compound	system	theory	remark	0 K thermochemical threshold energy [eV]
gas-phase dissociative ionization e⁻ + Nb(NtBu)F → Nb(NtBu) + F⁺ + 2 e⁻	-	PBE0-D3(BJ)//ωB97X-D3(BJ)	not checked against measurements	23.23
gas-phase dissociative ionization e⁻ + Si(OMe)3 → Si(OMe)2 + OCH3⁺ (rearranged) + 2 e⁻	-	CCSD(T)//ωB97X-D3(BJ)	not checked against measurements	9.98
the gas-phase dissociative electron attachment e⁻ + SnCl3Br → SnCl3⁻ + Br	-	PBE0-D3(BJ)//ωB97X-D3(BJ)	not checked against measurements	-1.01
the gas-phase dissociative ionization e⁻ + SiHCl2 → SiHCl + Cl⁺ + 2 e⁻	-	ωB97M-V//ωB97X-D3(BJ)	not checked against measurements	16.23
gas-phase dissociative electron attachment e⁻ + AlMe2Cl → AlMeCl⁻ + CH3	-	r2SCAN-D4//ωB97X-D3(BJ)	not checked against measurements	1.94
gas-phase dissociative electron attachment e⁻ + AlMe2(OCH2CF3) → AlMe(OCH2CF3) + CH3⁻	-	r2SCAN-D4//ωB97X-D3(BJ)	not checked against measurements	3.41
the gas-phase dissociative ionization e⁻ + ZrCl4(SMe2) → ZrCl4⁺ + Me2S + 2 e⁻	-	B2GP-PLYP-D3(BJ)//ωB97X-D3(BJ)	not checked against measurements	12.17
gas-phase DEA reaction TaH$_2$Cl + e⁻ → TaHCl + H⁻	-	B2GP-PLYP-D3(BJ)//ωB97X-D3(BJ)	not checked against measurements; a ground state's spin is unsure	2.68
gas-phase dissociative electron attachment e⁻ + BMe2(OSiH3) → BMe2 + SiH3O⁻	-	PBE0-D3(BJ)//ωB97X-D3(BJ)	not checked against measurements	3.15
gas-phase dissociative ionization e⁻ + tBuCHO → tBu + HCO⁺ + 2 e⁻	parent molecule: 2,2-dimethylpropanal	CCSD(T)//ωB97X-D3(BJ)	-	11.58
the gas-phase dissociative electron attachment e⁻ + ZnCl2(NCMe) → ZnCl(NCMe) + Cl⁻	NCMe: acetonitrile	PBE0-D3(BJ)//ωB97X-D3(BJ)	not checked against measurements	1.00
gas-phase DEA reaction SbFBr$_2$ + e⁻ → SbBr$_2$⁻ + F	-	B2GP-PLYP-D3(BJ)//ωB97X-D3(BJ)	not checked against measurements; a ground state's spin is unsure	2.54
gas-phase dissociative electron attachment e⁻ + PMe2(iPr) → PMe2⁻ + iPr	-	CCSD(T)//ωB97X-D3(BJ)	not checked against measurements	2.33
gas-phase dissociative ionization e⁻ + AlMe(dmae) → Al(dmae)⁺ + CH3 + 2 e⁻	dmae: 2-dimethylaminoethoxo	ωB97M-V//ωB97X-D3(BJ)	not checked against measurements	8.55
gas-phase dissociative electron attachment e⁻ + SnH3(SMe) → SnH3 + SMe⁻	-	r2SCAN-D4//ωB97X-D3(BJ)	not checked against measurements	1.06
the gas-phase dissociative electron attachment e⁻ + BMe(NH2)2 → B(NH2)2 + CH3⁻	-	B2GP-PLYP-D3(BJ)//ωB97X-D3(BJ)	not checked against measurements	4.43
the gas-phase dissociative ionization e⁻ + Si(GeH3)(OMe)3 → Si(OMe)3⁺ + GeH3 + 2 e⁻	-	PBE0-D3(BJ)//ωB97X-D3(BJ)	not checked against measurements	9.39
the gas-phase dissociative ionization e⁻ + HfCl4(AsH3) → HfCl4 + AsH3⁺ + 2 e⁻	-	ωB97M-V//ωB97X-D3(BJ)	not checked against measurements	9.99
dissociative ionization of gaseous P(SiH$_3$) to P + SiH$_3$⁺ + 2 e⁻ by electron impact	-	r2SCAN-D4//ωB97X-D3(BJ)	not checked against measurements	10.96
gas-phase ion-pair formation e⁻ + Ge(CH2tBu)Cl3 → Ge(CH2tBu)Cl2⁺ + Cl⁻ + e⁻	-	r2SCAN-D4//ωB97X-D3(BJ)	not checked against measurements	7.63
gas-phase dissociative electron attachment e⁻ + TaCl3(NEtMe) → TaCl3 + NEtMe⁻	-	r2SCAN-D4//ωB97X-D3(BJ)	not checked against measurements; a ground state's spin is unsure	3.20
the gas-phase dissociative electron attachment e⁻ + SiMe(OMe) → Si(OMe) + CH3⁻	-	ωB97M-V//ωB97X-D3(BJ)	not checked against measurements	3.18
gas-phase ion-pair formation e⁻ + Ta(NtBu)(OH)3 → Ta(OH)3⁺ + NtBu⁻ + e⁻	-	B2GP-PLYP-D3(BJ)//ωB97X-D3(BJ)	not checked against measurements	12.14
the gas-phase dissociative ionization e⁻ + Ag(NH3) → Ag + NH3⁺ + 2 e⁻	-	r2SCAN-D4//ωB97X-D3(BJ)	not checked against measurements	10.25